Sc2NiCu3 (space group R-3m) | r²SCAN | mean Bader basin volume (Sc): 11.3 Å³ | mean Bader basin volume (Ni): 16.4 Å³ | mean Bader basin volume (Cu): 15.8 Å³
YPaN2Te (space group I4mm) | r²SCAN | electrons per atom (filled shells, N 2p): 3.8 | band centre from the valence band top (filled shells, N 2p): -2.68 eV | electrons per atom (filled shells, Te 5s): 1.7 | band centre from the valence band top (filled shells, Te 5s): -10.44 eV | electrons per atom (filled shells, Te 5p): 4.5 | band centre from the valence band top (filled shells, Te 5p): -1.92 eV
Hf3Ru4Sn (space group Pmmm) | r²SCAN | states at Fermi level with spin-orbit coupling: 0.06 per eV per atom
TaV5Ga6 (space group P2/m) | r²SCAN | sizes of spin moments (with spin-orbit coupling, Ta): 0.46 μB